Relaxed structures from a DFT study of the aqueous cleavage of the Si-N bond of Si(NH2)(OH)2-NHSiH3 (a cluster model of silicon nitride) by water (helped by NH3); 3 further explicit waters

They can include metastable forms and fragments. Learned potentials proposed many of the starting structures.

The reactants' complex (19 H, 3 N, 6 O and 2 Si atoms, singlet), relaxed in B3LYP-D4 in a continuum of water:
30
pbc="F F F"
N -1.527 1.233 -0.151
Si -1.255 -0.295 0.665
O 0.291 -0.447 1.037
O -1.833 -1.435 -0.4
N -2.2 -0.48 2.104
Si -1.609 -0.772 3.697
O -0.4 -1.376 -2.793
N 1.823 -1.42 -0.897
O 0.006 1.266 -2.497
O 2.615 1.322 -1.444
O 1.86 1.633 1.134
H -2.483 1.393 -0.473
H -1.24 2.058 0.378
H 2.426 -2.202 -0.629
H -1.41 -1.453 -1.289
H -3.212 -0.386 2.019
H -2.775 -0.837 4.616
H -0.855 -2.05 3.812
H -0.697 0.3 4.182
H -0.257 -0.391 -2.836
H -0.756 -1.64 -3.654
H 1.213 -1.083 -0.066
H 1.198 -1.701 -1.668
H 2.393 -0.619 -1.213
H 0.94 1.348 -2.203
H -0.529 1.302 -1.652
H 2.41 1.549 -0.497
H 3.335 1.912 -1.713
H 1.21 0.854 1.135
H 1.32 2.419 1.298

The products' complex (19 H, 3 N, 6 O and 2 Si atoms, singlet), relaxed in B3LYP-D4 in a continuum of water:
30
pbc="F F F"
N -1.352 1.016 0.375
Si 0.508 0.931 0.272
O 0.986 1.029 1.829
O 0.824 -0.395 -0.516
N 1.025 -1.372 3.157
Si -0.59 -1.812 3.636
O 1.758 -2.641 0.504
N 0.606 2.515 -3.058
O 0.893 2.354 -0.412
O -2.291 0.839 -2.325
O -0.079 -0.632 -2.969
H -1.779 0.99 -0.581
H -1.749 0.224 0.894
H 1.016 0.174 2.358
H -0.23 -1.571 -3.149
H 1.718 -1.333 3.908
H -0.738 -3.217 4.107
H -1.009 -0.903 4.73
H -1.469 -1.623 2.456
H 2.699 -2.675 0.278
H 1.427 -1.778 0.109
H 0.794 2.437 -1.431
H 0.466 1.564 -3.41
H 1.409 2.907 -3.556
H -0.212 3.06 -3.338
H -1.688 1.869 0.837
H -3.095 0.303 -2.398
H -1.559 0.255 -2.65
H 1.414 -1.923 2.378
H 0.299 -0.591 -2.034

An intermediate (19 H, 3 N, 6 O and 2 Si atoms, singlet), relaxed in B3LYP-D4 in a continuum of water:
30
pbc="F F F"
N -0.14 -0.782 -1.883
Si -0.092 -0.785 0.143
O 1.378 -1.599 -0.085
O 0.087 -0.857 1.871
N -1.592 -1.659 0.124
Si -2.352 -2.397 1.487
O -1.894 2.177 -1.615
N 0.076 2.486 2.16
O 3.328 -0.533 -1.715
O 1.986 1.956 -1.568
O -0.091 0.886 -0.006
H -0.119 -1.728 -2.274
H -0.977 -0.321 -2.252
H 1.804 -1.825 0.755
H 0.66 -0.282 -2.279
H -2.067 -1.821 -0.762
H -3.6 -3.038 0.99
H -2.737 -1.43 2.549
H -1.531 -3.456 2.132
H -1.36 2.596 -2.306
H -1.235 1.72 -1.038
H 0.04 3.461 1.854
H 0.951 2.372 2.676
H -0.681 2.366 2.839
H 4.171 -0.545 -1.236
H 2.682 -0.966 -1.107
H 2.541 1.152 -1.668
H 1.24 1.644 -1.011
H -0.026 1.442 0.842
H -0.449 -0.236 2.382

An intermediate (19 H, 3 N, 6 O and 2 Si atoms, singlet), relaxed in B3LYP-D4 in a continuum of water:
30
pbc="F F F"
N 1.004 -0.913 -1.447
Si -0.262 -0.729 0.233
O 1.098 -1.407 1.018
O -1.236 -0.791 1.691
N -1.35 -1.798 -0.609
Si -2.853 -2.341 0.034
O -1.892 2.199 1.534
N 1.955 2.215 0.284
O 3.514 -0.14 0.829
O -0.976 1.832 -2.373
O -0.265 0.881 -0.022
H 1.291 -1.875 -1.648
H 0.555 -0.55 -2.291
H 0.912 -1.541 1.959
H 1.863 -0.372 -1.322
H -1.141 -2.109 -1.554
H -3.504 -3.14 -1.047
H -3.805 -1.255 0.389
H -2.743 -3.242 1.212
H -2.723 2.304 1.05
H -1.27 1.727 0.889
H 2.219 2.715 -0.57
H 2.681 1.506 0.513
H 1.88 2.889 1.052
H 3.971 -0.203 1.681
H 2.675 -0.655 0.945
H -0.259 1.606 -2.983
H -0.691 1.445 -1.488
H 1.004 1.68 0.145
H -1.65 0.061 1.899

An intermediate (19 H, 3 N, 6 O and 2 Si atoms, singlet), relaxed in B3LYP-D4 in a continuum of water:
30
pbc="F F F"
N -1.768 0.776 -2.665
Si -0.576 0.142 -1.223
O -0.069 1.688 -1.035
O 0.22 -0.878 -2.289
N 0.645 -0.579 0.143
Si 0.795 -2.364 0.27
O 0.378 1.069 2.601
N -1.965 -1.336 2.115
O -1.927 -0.392 -0.443
O 3.289 0.707 -0.217
O 1.607 2.413 0.757
H -2.341 0.034 -3.079
H -1.263 1.231 -3.433
H 0.602 1.986 -0.313
H -0.084 -0.932 -3.205
H 0.42 -0.152 1.06
H -0.445 -3.014 -0.194
H 1.038 -2.697 1.692
H 1.952 -2.773 -0.552
H 0.853 1.691 1.952
H -0.522 1.417 2.672
H -2.843 -0.977 2.496
H -1.991 -2.351 2.239
H -1.221 -0.981 2.722
H -1.884 -0.758 0.495
H -2.421 1.474 -2.295
H 3.444 0.924 -1.148
H 2.725 1.471 0.147
H 1.591 -0.206 -0.073
H 1.762 3.366 0.802

An intermediate (19 H, 3 N, 6 O and 2 Si atoms, singlet), relaxed in B3LYP-D4 in a continuum of water:
30
pbc="F F F"
N 1.311 1.507 -2.182
Si 0.471 0.778 -0.562
O 1.987 0.385 -0.034
O -0.485 -0.237 -1.349
N -0.332 0.062 1.27
Si -0.601 -1.701 1.206
O -3.035 0.221 -1.236
N 2.66 -0.884 2.314
O -0.072 2.31 -0.183
O 0.489 -2.201 -2.766
O -2.687 2.027 0.758
H 1.985 2.255 -1.99
H 1.813 0.781 -2.701
H 2.148 -0.073 0.842
H -2.96 1.411 0.026
H -1.226 0.548 1.408
H -0.592 -2.219 2.599
H -1.924 -1.96 0.609
H 0.485 -2.361 0.458
H -2.041 0.003 -1.292
H -3.453 -0.586 -0.904
H -0.965 2.35 0.224
H 3.625 -0.582 2.47
H 2.69 -1.902 2.218
H 2.157 -0.689 3.184
H 0.608 1.893 -2.818
H 0.846 -2.83 -2.123
H 0.126 -1.442 -2.207
H 0.25 0.345 2.064
H -3.278 2.792 0.697
